Calculated properties

beta-gallium oxide in C2/m, no. 12 by PBE+D3(BJ) -> theoretical E_g 2.47 eV; vs measured: band gap 4.8 eV (β, 298 K)
M'-YTaO4 in P2/c by DFT (PBE) -> Ta–neighbour distance averaged over the 6 closest atoms 2.031 Å
Si4GeC3 in P-43m, no. 215 by PBE+D3(BJ) (remark: doubtful) -> density of states N(E) averaged over approximately E_F ± 0.4 eV 0.108 states/eV per atom
WMoO2S2 in P-6m2, no. 187, F_S, 1 of 8 replaced by optB86b-vdW+U (remark: doubtful: the average over energy may be far from the value at the Fermi level itself, and can even change the other way) -> density of states N(E) averaged over approximately E_F ± 0.4 eV 0.146 states/eV per atom
face-centered tetragonal indium by DFT (PBE) -> calculated density 6.949 g/cc, average nearest-neighbor distance 3.359 Å; vs measured: density 7.31 g/cm³ (A6, 298 K)
InAlAsP (11-20) in P3m1, no. 156, film thickness 6.2 Å by DFT (PBEsol) -> ionization energy 5.43 eV
Y4AsPS3 in P-6m2 by DFT (r2SCAN) -> largest normal-mode wavenumber at the simulation cell's Brillouin-zone center 378.3 cm-1, formation energy referenced to the P-6m2 phases of Y4P2S3 and Y4As2S3 9.577 meV/atom
BaPtSi3 in I4mm, no. 107, neutral V_Ba, periodic cell with 25 atoms by DFT (PBE) (remark: doubtful: the average over energy may be far from the value at the Fermi level itself, and can even change the other way) -> density of states N(E) averaged over approximately E_F ± 0.4 eV 0.343 states/eV per atom
In3Ga2As5 in Imm2, (100) surface, 4.2 Å film by SevenNet-l3i5 (machine-learned potential) -> surface energy γ 0.39 J/m²
In2GaAlO6 in R3, no. 146 by DFT (PBEsol) -> elastic constant C33 245.2 GPa, elastic constant C44 77.21 GPa, largest normal-mode wavenumber at the simulation cell's Brillouin-zone center 652.8 cm-1, formation energy referenced to the R3 phases of In3AlO6 and Ga3AlO6 7.330 meV/atom, VRH Poisson's ratio 0.291, speed of sound (longitudinal, polycrystalline) 6.681 km/s
CaMg2Sb2 (10-11) in P-3m1, no. 164, film thickness 7.1 Å by rSCAN (remark: doubtful: it includes the strain energy of another functional's geometry) -> surface energy γ 0.76 J/m²
CdHgZnTe3 in Imm2, (010) surface, 4.5 Å film by DFT (LDA) (remark: doubtful: it includes the strain energy of another functional's geometry) -> surface energy γ 0.28 J/m²
KSbS2 (001) in C2/c, no. 15, film thickness 5.9 Å by HSE06@PBE -> ionization energy 5.37 eV
Bi4O4I3Br in Pm, no. 6 by DFT (LDA) -> effective mass of electrons 0.57 mₑ
Mg2ZnSi2GeP6 in Cm by PBE+D3(BJ) (remark: doubtful: it includes the strain energy of another functional's geometry) -> formation energy referenced to the P31m phases of Mg3Si2GeP6 and Zn3Si2GeP6 5.982 meV/atom
FeCo (110) in Pm-3m, no. 221, film thickness 11.9 Å by DFT (PBEsol) -> net spin moment 2.22 μ_B/atom